DFT results

harmonic transition-state theory on optB88-vdW//rev-vdW-DF2 predicts that the reaction Ru(C2H5)Cp(CO)2* → Ru(CH3CH)Cp(CO)2* + H* on Ru(0001) precovered with 10.1 O per nm² (A = 1.59 nm²) (remark: the same calculation in rev-vdW-DF2 missed its lab check on clean surfaces' barriers; the barrier may be too high, as the path starts above the reactants' lowest state; any barrier to entering the layer is left out; may be too fast, as any rise to the separated fragments isn't counted) has a base-10 logarithm of the reaction probability per incident gas molecule at 300 °C, if not blocked by the layer of -8.4. harmonic transition-state theory on r2SCAN+rVV10//rev-vdW-DF2 predicts that the reaction MoO2(acac)2* → MoO2(CH3C(O)CC(CH3)O)(acac)* + H* on Mo(110) precovered with 9.1 NH per nm² (1.75 nm² cell, acac: acetylacetonate) (remark: the same calculation in rev-vdW-DF2 missed its lab check on clean surfaces' barriers; the layer has a lower arrangement that the search missed; the layer rearranges into a higher form than its reference, and a lower one may exist; any barrier to entering the layer is left out; may be too fast, as any rise to the separated fragments isn't counted) has a base-10 logarithm of the reaction probability per incident gas molecule at 300 °C, if not blocked by the layer of 0.0. harmonic transition-state theory on optB88-vdW//rev-vdW-DF2 predicts that the reaction IrH(PF3)4* → Ir(PF3)4* + H* on Ir(111) precovered with 3.7 N per nm² (1.61 nm² cell) (remark: the same calculation in rev-vdW-DF2 missed its lab check on clean surfaces' barriers; the barrier may be too low, as DFT didn't follow the whole path; any barrier to entering the layer is left out) has a base-10 logarithm of the reaction probability per incident gas molecule at 300 °C, if not blocked by the layer of -2.1. harmonic transition-state theory on r2SCAN+rVV10//rev-vdW-DF2 predicts that the reaction Rh(EtCp)(cod)* → Rh(cyclo[CCH2CH2CHCHCH2CH2CH])(EtCp)* + H* on Rh(211) precovered with 1.1 (EtCp) per nm² (1.78 nm² cell, cod: 1,5-cyclooctadiene) (remark: the same calculation in rev-vdW-DF2 missed its lab check on clean surfaces' barriers; DFT didn't follow the whole path; the slab's lower magnetic state isn't used; may be too fast, as any rise to the separated fragments isn't counted) has a base-10 logarithm of the reaction probability per incident gas molecule at 300 °C, if not blocked by the layer of 0.0.